Within r2SCAN+rVV10, the reaction AsH3(g) + CH3* → AsH2* + CH4(g) (exchange with a surface group; the molecule's H atom bonds to the surface group's C atom, and the rest of the molecule stays on the surface) at a surface Al atom on otherwise unpassivated AlAs(110) surface (adjacent As-H group, surface supercell of 1.36 nm²) is found to have a Bader partial charge of the reacting carbon atom at the transition state of -0.69 e, a Bader partial charge of the reacting arsenic atom at the transition state of 0.02 e and a Bader partial charge of the reacting hydrogen atom at the transition state of 0.19 e.

The reaction O-Si(OEt)3* + O3 → O-Si(OEt)2(OCHMe-OOOH)* (oxidant's insertion; following O-H* + Si(OEt)4 → O-Si(OEt)3* + EtOH; the grafted Si is bonded to one O of the surface) on hydroxylated α-cristobalite SiO₂(101) with 4.9 single silanols per nm² (A = 1.63 nm² per surface cell) was studied in r2SCAN+rVV10, where its Bader partial charge of the reacting carbon atom at the transition state equals 0.51 e and its Bader partial charge of the reacting hydrogen atom at the transition state equals 0.32 e.